DFT (PBEsol) gives a cobalt atom occupying a titanium lattice site (CoTi) in TiAl$_{3}$ [I4/mmm, no. 139] (Al3Ti-type structure) (remark: not checked against measurements; it's magnetic in only some functionals) a formation energy relative to the most stable Co site in the extreme Al-rich limit, where a native defect has zero formation energy of 0.00 eV, a formation energy relative to the most stable Co site in the extreme Ti-rich limit, where a native defect has zero formation energy of 0.74 eV and an E$_{f}$ − E$_{f}$,min for Co sites at mid-range chemical potentials of 0.00 eV.
DFT (r2SCAN) predicts that Co substituting for Zr in an off-center position in ZrSi$_{2}$ [Cmcm, no. 63] (remark: not checked against measurements) has a formation energy relative to the most stable Co site in the extreme Zr-rich limit, where a native defect has zero formation energy of 2.88 eV, a formation energy relative to the most stable Co site in the extreme Si-rich limit, where a native defect has zero formation energy of 0.00 eV and an E$_{f}$ − E$_{f}$,min for Co sites at mid-range chemical potentials of 0.53 eV.
RPBE gives Co on V's site in VSi2 [P6222] (remark: not checked against measurements) a formation energy relative to the most stable Co site in the extreme V-rich limit, where a native defect has zero formation energy of 1.09 eV, a formation energy relative to the most stable Co site in the extreme Si-rich limit, where a native defect has zero formation energy of 0.00 eV and an E$_{f}$ − E$_{f}$,min for Co sites at mid-range chemical potentials of 0.00 eV.
DFT (r2SCAN) predicts that a cobalt atom occupying an aluminum lattice site (CoAl) in ScAl$_{3}$ [Pm$\bar{3}$m, no. 221] (remark: not checked against measurements; it's magnetic in only some functionals) has a formation energy relative to the most stable Co site in the extreme Al-rich limit, where a native defect has zero formation energy of 0.38 eV, a formation energy relative to the most stable Co site in the extreme Sc-rich limit, where a native defect has zero formation energy of 0.00 eV and an E$_{f}$ − E$_{f}$,min for Co sites at mid-range chemical potentials of 0.00 eV.
DFT (PBEsol) predicts that a cobalt atom occupying an aluminum lattice site (CoAl) in Al$_{3}$Ru$_{2}$ [I4/mmm, no. 139] (Al 2a site) (remark: not checked against measurements; it's magnetic in only some functionals) has a formation energy relative to the most stable Co site in the extreme Ru-rich limit, where a native defect has zero formation energy of 0.25 eV, a formation energy relative to the most stable Co site in the extreme Al-rich limit, where a native defect has zero formation energy of 3.09 eV and an E$_{f}$ − E$_{f}$,min for Co sites at mid-range chemical potentials of 1.28 eV.